{"compound": "fcc Cu Σ9 (114)[1-10] symmetrical tilt grain boundary with Bi impurity", "system": "one solute atom per 1.08 nm²", "method": "r2SCAN", "remark": "not checked against measurements", "solute segregation energy at the fracture surface, lowest-energy site of both surfaces, relative to a substitutional site in bulk Cu (negative means attraction to the surface) [eV]": -3.06}
{"compound": "interfacial Si at coincident Cu(111)/w-AlN(0001) (Al-terminated)", "system": "one solute atom per 0.72 nm², matched at 13:9 surface cells, rotated by 13.9°, AlN strained by -2.2% and -2.2%", "method": "r2SCAN", "remark": "not checked against measurements; an idealized interface, with no sites tried inside the AlN; the conductor would break within itself first", "ΔE_seg (free surface) for a solute moving from a bulk Cu substitutional site onto the Cu fracture surface, negative if bound [eV]": -0.43}